| crystal | system | method | Hirshfeld charge q(W) [e] | W Hirshfeld spin population |
|---|---|---|---|---|
| gaseous W(CO)5(SMe2)⁻ | doublet, in loosely held pieces, anion of: pentacarbonyl(dimethyl sulfide)tungsten | ωB97X-D3(BJ) | -0.04 | 0.33 |